DFT results

Q: What does HSE12s give for a cerium-for-titanium substitution in SnTi₃ (Pm3̄m, No. 221) (1 in every 24 substituted)?
A: The density of states within about 0.4 eV of the Fermi level is 0.921 states/eV per atom.